- C₁₆H₉NO₆ (space group Pc): r2SCAN+rVV10 computed lowest direct bandgap 1.97 eV
- sodium cerium holmium sulfide (Na₃CeHo₂S₆) (space group C2/m): HSE06 (remark: 4f levels left out) computed lowest direct bandgap 2.94 eV
- EuCrGeO₅ (space group Pbam): HSE06 computed lowest direct bandgap 1.81 eV
- rubidium potassium iridium hydride (Rb₂KIrH₆) (space group Fm-3m): HSE06 computed lowest direct bandgap 4.40 eV, computed band-gap energy (incl. SOC) 3.98 eV, computed smallest same-k valence-to-conduction gap with SOC 4.04 eV
- AgGeCl₃ (space group R3c): HSE06 computed lowest direct bandgap 4.11 eV, computed band-gap energy (incl. SOC) 3.97 eV
- BiMgS₂Cl (space group C2/m): r2SCAN computed lowest direct bandgap 2.88 eV, computed band-gap energy (incl. SOC) 2.12 eV
- NaV₃(PO₄)₃ (space group Ima2): r2SCAN+U computed lowest direct bandgap 0.12 eV
- titanium niobium oxide (TiNbO₄) (space group I4₁md): r2SCAN+U computed lowest direct bandgap 0.76 eV
- francium lithium thallium fluoride (Fr₂LiTlF₆) (space group Fm-3m): HSE06 computed lowest direct bandgap 5.16 eV, computed band-gap energy (incl. SOC) 4.50 eV, computed smallest same-k valence-to-conduction gap with SOC 4.50 eV
- Ce(NH3)3Cl3 (space group P-1): HSE06 computed lowest direct bandgap 4.77 eV
- C₁₆H₁₈N₂Zn (space group P-1): HSE06 computed lowest direct bandgap 2.64 eV, computed band-gap energy (incl. SOC) 2.59 eV
- Gd3SbO7 (space group Cmcm): HSE06 computed lowest direct bandgap 4.94 eV, computed band-gap energy (incl. SOC) 4.62 eV
- cesium potassium uranium selenide (Cs₂KUSe₄) (space group P2/m): r2SCAN+rVV10 computed lowest direct bandgap 0.98 eV, computed band-gap energy (incl. SOC) 0.72 eV
- sodium cerium neptunium telluride (Na₃CeNp₂Te₆) (space group C2/m): HSE06 computed lowest direct bandgap 1.80 eV
- potassium sodium plutonium bromide (K₂NaPuBr₆) (space group P2₁/c): HSE06 computed lowest direct bandgap 3.52 eV
- Fr2TeCl4 (space group I4/mmm): r2SCAN+rVV10 computed lowest direct bandgap 2.58 eV, computed band-gap energy (incl. SOC) 2.50 eV, computed smallest same-k valence-to-conduction gap with SOC 2.57 eV